Computed values

At the DFT (PBEsol) level, Ir substituting for Ta (IrTa) (6-fold site) in ε-tantalum nitride [P-62m, #189] (1 of 18 replaced) shows a density of states within about 0.4 eV of the Fermi level of 0.141 states/eV per atom.
According to optB88-vdW, a neutral In vacancy in Rh2NiInB [P4/mmm] (30-atom cell) has a density of states within about 0.4 eV of the Fermi level of 0.740 states/eV per atom.
At the SOGGA level, Cr3CN [Cmcm] shows a density of states within about 0.4 eV of the Fermi level of 0.868 states/eV per atom.
At the hybrid DFT (HSE06) level, A15 trimolybdenum silicide [Pm-3n, #223] shows a density of states within about 0.4 eV of the Fermi level of 0.402 states/eV per atom.
At the vdW-DF-cx level, Br substituting for Se (BrSe) (3-fold site) in LaZr4Se8 [R-3m, #166] (1 of 16 replaced) shows a density of states within about 0.4 eV of the Fermi level of 0.499 states/eV per atom.
According to DFT (r2SCAN), a neutral Se-on-Te antisite in ZrPtSe2Te2 [P-3m1] (24-atom cell) has a density of states within about 0.4 eV of the Fermi level of 0.270 states/eV per atom.
According to rev-vdW-DF2, Au3AgSn3 [R-3, #148] has a density of states within about 0.4 eV of the Fermi level of 0.355 states/eV per atom.
According to hybrid DFT (HSE06), a neutral missing Cu atom (VCu) (site 2 of 4) in Ag2Cu7Al3 [Imm2, #44] (cell size N_atoms = 36) has a density of states within about 0.4 eV of the Fermi level of 0.221 states/eV per atom.
At the hybrid DFT (HSE06) level, InAl2C [P63/mmc, #194] shows a density of states within about 0.4 eV of the Fermi level of 0.141 states/eV per atom.
At the hybrid DFT (HSE06) level, Mn substituting for Cu (MnCu) in CsCu4S3 [P4/mmm, #123] (1 of 16 replaced) shows a density of states within about 0.4 eV of the Fermi level of 0.304 states/eV per atom, a spin polarisation near the Fermi level of 31.60 %, a net spin moment of the cell of 2.64 μB and a largest spin moment on one atom of 4.286 μB.
According to rev-vdW-DF2, a neutral missing Ge atom (VGe) (site 4 of 10) in Ge10Si5C [P1, #1] (cell size N_atoms = 32) has a density of states within about 0.4 eV of the Fermi level of 0.142 states/eV per atom.
At the DFT (r2SCAN) level, BaPdGeSi2 [I4mm, #107] shows a density of states within about 0.4 eV of the Fermi level of 0.333 states/eV per atom.
At the DFT (PBEsol) level, P substituting for Al (PAl) in CuAl2O4 (copper aluminate) [I41/amd, #141] (1 of 8 replaced) shows a density of states within about 0.4 eV of the Fermi level of 0.423 states/eV per atom, a spin polarisation near the Fermi level of -62.41 %, a net spin moment of the cell of 2 μB and a largest spin moment on one atom of 0.401 μB.
At the mTASK level, Li substituting for Cu (LiCu) in B11 TiCu (25% Li-doped) shows a density of states within about 0.4 eV of the Fermi level of 0.531 states/eV per atom.
According to hybrid DFT (HSE06), Al substituting for Si (AlSi) (3-fold site) in Hf3Ni2Si4 [C2/m, #12] (1 of 12 replaced) has a density of states within about 0.4 eV of the Fermi level of 0.270 states/eV per atom.
According to hybrid DFT (HSE06), a neutral missing Ba atom (VBa) (site 2 of 2) in Ba3YHf2O9 [P-3m1, #164] (cell size N_atoms = 30) has a density of states within about 0.4 eV of the Fermi level of 0.589 states/eV per atom.
According to DFT (PBEsol), In substituting for Ge (InGe) in ZnGeAs2 (zinc germanium arsenide) [P-4m2, #115] (1 of 8 replaced) (remark: doubtful) has a density of states within about 0.4 eV of the Fermi level of 0.213 states/eV per atom.
According to BEEF-vdW, Sc5SiS5 [C2/m] has a density of states within about 0.4 eV of the Fermi level of 0.233 states/eV per atom.
At the DFT (r2SCAN) level, the neutral Sr self-interstitial (Sr_i) in SrPt2Zn4 [P42/mnm, #136] (cell size N_atoms = 28) shows a density of states within about 0.4 eV of the Fermi level of 0.276 states/eV per atom.
At the HISS level, W substituting for Mo (WMo) (site 3 of 3) in Nb6Mo5Ge [C2/m, #12] (1 of 10 replaced) shows a density of states within about 0.4 eV of the Fermi level of 0.453 states/eV per atom.
According to MS1, Bi substituting for Cu in Pt7Cu [Fm-3m] (1 in 4) has a density of states within about 0.4 eV of the Fermi level of 1.087 states/eV per atom.
At the DFT (PBEsol) level, Au substituting for Cu (AuCu) in Ti2CuAl3 [P3m1, #156] (1 of 4 replaced) shows a density of states within about 0.4 eV of the Fermi level of 0.694 states/eV per atom.
According to TM, a neutral Rh-on-Mg antisite (RhMg) in MgTa4Rh5 [P4/mmm, #123] (cell size N_atoms = 40) has a density of states within about 0.4 eV of the Fermi level of 0.870 states/eV per atom.
At the MS0 level, Mo substituting for W (MoW) in WH (tungsten monohydride) [P-3m1, #164] (1 of 18 replaced) shows a density of states within about 0.4 eV of the Fermi level of 0.363 states/eV per atom.
At the DFT (PBEsol) level, a neutral W vacancy (site 1 of 2) in W3Cr2N5 [P-6m2] (40-atom cell) shows a density of states within about 0.4 eV of the Fermi level of 0.603 states/eV per atom.
According to SCAN+rVV10, CoNiCuAl2 [P3m1, #156] has a density of states within about 0.4 eV of the Fermi level of 0.566 states/eV per atom.
At the DFT (PBEsol) level, Ca2IrAuIn4 [Pm, #6] shows a density of states within about 0.4 eV of the Fermi level of 0.445 states/eV per atom.
According to hybrid DFT (HSE06), a neutral missing Ta atom (VTa) (12-fold site) in Ta7Ir [Pm-3, #200] (cell size N_atoms = 32) has a density of states within about 0.4 eV of the Fermi level of 0.611 states/eV per atom.
At the DFT (r2SCAN) level, O substituting for N (ON) in InAl2NAs2 [Cm, #8] (1 of 6 replaced) shows a density of states within about 0.4 eV of the Fermi level of 0.103 states/eV per atom.
According to DFT (r2SCAN), a neutral missing Zr atom (VZr) in Zr3RhGa5 [P31m, #157] (cell size N_atoms = 27) has a density of states within about 0.4 eV of the Fermi level of 0.326 states/eV per atom.
According to DFT (r2SCAN), Ta2PdAl3 [P63/mmc, #194] has a density of states within about 0.4 eV of the Fermi level of 0.362 states/eV per atom.
According to OFR2, a neutral missing Ge atom (VGe) (next to 3 C and 1 Si) in GeSi3C [Cm, #8] (cell size N_atoms = 40) has a density of states within about 0.4 eV of the Fermi level of 0.176 states/eV per atom.